{"formula": "orthorhombic Bi₂Sr₂O₅", "sg": "Pnma", "case": "at the r²SCAN equilibrium geometry", "xc": "HSE06", "calculated direct band gap [eV]": 3.27}